With GGA-PBEsol, we obtain for Cu3TaSeS3 (R3m) an average electron effective mass of 1.20 m_0.
Calculations on Mg2CdZnO4 (Amm2, #38) with r²SCAN yield an average electron effective mass of 0.30 m_0.
Calculations on TiV2WO10 (Pmn2_1, #31) with r²SCAN (remark: doubtful) yield an average electron effective mass of 1.72 m_0.
Calculations on NaAgCO3 (P6_3/mmc, #194) with GGA-PBE yield an average electron effective mass of 0.46 m_0.
Calculations on CaMgSi2O6 (R-3, #148) with PBE+D4 yield an average electron effective mass of 0.54 m_0.
Calculations on Al5PAs4 (Imm2, #44) with r²SCAN (remark: doubtful) yield an average electron effective mass of 0.33 m_0.
With r2SCAN+D4, we obtain for a 2D slab of In4TeSeS2 (Pm, #6) (2 layers) an average electron effective mass of 0.21 m_0.
With LDA, we obtain for SiS2 (P2_1/c, #14) an average electron effective mass of 0.54 m_0.
With r2SCAN+D3(BJ), we obtain for a 2D slab of MgCl2 (Pmma, #51) (3 layers) an average electron effective mass of 0.37 m_0.
Calculations on In3Al2As4Sb (P1, #1) with r2SCAN+D3(BJ) yield an average electron effective mass of 0.06 m_0.
Calculations on Al4HfZrO10 (Amm2) with GGA-PBE (remark: doubtful) yield an average electron effective mass of 4.31 m_0.
Calculations on SnSi4C5 (Cm, #8) with GGA-PBE yield an average electron effective mass of 0.30 m_0.
Calculations on a 2D slab of α-MoTe2 (3 layers) with GLLB-SC yield an average electron effective mass of 0.53 m_0.
With PBE+D3(BJ), we obtain for In2Ga3P2As3 (Cm, #8) (remark: doubtful: the gap is so narrow that the bands may be inverted) an average electron effective mass of 0.03 m_0.
With PBE+D3(BJ), we obtain for a sheet of BiSbTe3 (R3m) (1 layer) an average electron effective mass of 0.10 m_0.
Calculations on PbCd2SeTe2 (Cm, #8) with GGA-PBEsol yield an average electron effective mass of 0.31 m_0.
With GGA-PBE, we obtain for Sc4InAl2N7 (Cm, #8) an average electron effective mass of 0.47 m_0.
With LDA, we obtain for a 2D slab of WS2 (P6_3/mmc, #194) (2 layers) an average electron effective mass of 0.59 m_0.
With LAK, we obtain for Li12Cl9IBr2 (C2/m, #12) an average electron effective mass of 0.47 m_0.
With r²SCAN, we obtain for Mg2Zn5CdO8 (Pm) an average electron effective mass of 0.23 m_0.
With r²SCAN, we obtain for BaSrZrTiO6 (F-43m) an average electron effective mass of 0.65 m_0.
Calculations on ScGe2SbS5 (P3m1, #156) with rev-vdW-DF2 (remark: doubtful) yield an average electron effective mass of 0.77 m_0.
Calculations on AlGaHfMoO8 (Cm, #8) with SCAN yield an average electron effective mass of 2.01 m_0.
Calculations on La2ScAlO6 (R-3, #148) with optB88-vdW (remark: doubtful) yield an average electron effective mass of 3.17 m_0.
With GGA-PBEsol, we obtain for InAl3O6 (R3) an average electron effective mass of 0.36 m_0.
Calculations on InTe (P6_3/mmc, #194) with LDA (remark: doubtful: the gap is so narrow that the bands may be inverted) yield an average electron effective mass of 0.05 m_0. In the lab, InTe (tetragonal, I4/mcm) shows an electron mass of 0.09 m_e.
Calculations on a 2D slab of HfSSe (C2/m, #12) (2 layers) with rev-vdW-DF2 yield an average electron effective mass of 0.34 m_0.
With LDA, we obtain for Mg2Al3InS8 (R-3m, #166) an average electron effective mass of 0.33 m_0.
Calculations on a 2D slab of BiBr3 (C2/m, #12) (1 layer) with r2SCAN+D3(BJ) yield an average electron effective mass of 0.54 m_0.
Calculations on Mg3ZnSnSiO8 (R3m) with r2SCAN+D3(BJ)-ATM yield an average electron effective mass of 0.33 m_0.
Calculations on a sheet of BiSbS3 (P21/m) (2 layers) with LDA (VWN) yield an average electron effective mass of 0.15 m_0.
With GLLB-SC, we obtain for a sheet of W2SeTe3 (C2/m) (1 layer) an average electron effective mass of 0.37 m_0.